Simulation summary

[PBEsol+SOC] monoclinic FeAlO4 in P21/c (remark: not the ground state): magnetic moment = 0.50 Bohr magnetons per atom